interstitial oxygen near the SiO₂-on-Si₀.₇₅Ge₀.₂₅(001) interface, Si₀.₇₅Ge₀.₂₅ strained to Si, 0.9 Å into the Si0.75Ge0.25 from interface 2, bonded to 2 Si at charge 0 by TASK (remark: one site in one model; shallow levels aren't counted; the defect moves or rebonds away from this site) => charge state stable throughout the band gap of Si₀.₇₅Ge₀.₂₅ 0.00 e